ZrTiVN3 (P3m1), (11-20)-oriented surface, t_film = 9.1 Å by GGA-PBE -> density of states within about 0.2 eV of the Fermi level 0.508 states/eV per atom
4H-Ag (P63/mmc), (0001) surface, 11.8 Å film by PBE+rVV10L -> density of states within about 0.2 eV of the Fermi level 0.287 states/eV per atom
Mn2RuPtP2 (Pmn2_1), (100)-oriented surface, t_film = 7.3 Å by r²SCAN -> density of states within about 0.2 eV of the Fermi level 0.557 states/eV per atom, spin polarisation near the Fermi level -4.03 %, largest spin moment on one atom 3.555 μB
NiAs2 (nickel diarsenide), (111) film, ≈10-Å-thick layer by DFT-LDA -> density of states within about 0.2 eV of the Fermi level 0.390 states/eV per atom
LaIrP (I4_1md) by r²SCAN -> density of states within about 0.2 eV of the Fermi level 0.583 states/eV per atom
RuIr (P-6m2) by GGA-PBE -> density of states within about 0.2 eV of the Fermi level 0.915 states/eV per atom, mean Fermi velocity 5.303 10⁵ m/s
Hf4AuZn (C2/m), (100)-oriented surface, t_film = 22.7 Å by GGA-PBEsol -> density of states within about 0.2 eV of the Fermi level 1.013 states/eV per atom
rock-salt scandium monobismuthide, (001)-oriented surface, t_film = 9.0 Å by GGA-PBE -> density of states within about 0.2 eV of the Fermi level 0.212 states/eV per atom
rock-salt TiN (Fm-3m), (001) surface, 6.3 Å film by DFT-LDA -> density of states within about 0.2 eV of the Fermi level 0.386 states/eV per atom
ZrSi2 (zirconium disilicide) (Fddd), (110)-oriented surface, t_film = 8.8 Å by GGA-PBE -> density of states within about 0.2 eV of the Fermi level 0.596 states/eV per atom
HfN (hafnium(III) nitride) (P6_3/mmc), (10-10)-oriented surface, t_film = 5.4 Å by r²SCAN -> density of states within about 0.2 eV of the Fermi level 0.248 states/eV per atom
TaNb2C3 (Immm), (001)-oriented surface, t_film = 4.8 Å by GGA-PBE -> density of states within about 0.2 eV of the Fermi level 0.610 states/eV per atom
Ta2W (P4/mmm), (110) surface, 6.9 Å film by r2SCAN+rVV10 -> density of states within about 0.2 eV of the Fermi level 1.156 states/eV per atom
fcc Ir (Fm-3m), (110) surface, 4.1 Å film by revPBE -> density of states within about 0.2 eV of the Fermi level 1.639 states/eV per atom
Ni2MnGa (I4/mmm) by vdW-DF-C09 -> density of states within about 0.2 eV of the Fermi level 0.470 states/eV per atom, mean Fermi velocity 4.254 10⁵ m/s, spin polarisation near the Fermi level 3.81 %, largest spin moment on one atom 3.076 μB; vs experiment: Ni2MnGa (Fm-3m): ordered moment 2.27 μB (for Mn, 230 K, Mn on Mn site)
MoP (molybdenum monophosphide) (P-6m2), (11-20)-oriented surface, t_film = 9.6 Å by optB88-vdW -> density of states within about 0.2 eV of the Fermi level 0.887 states/eV per atom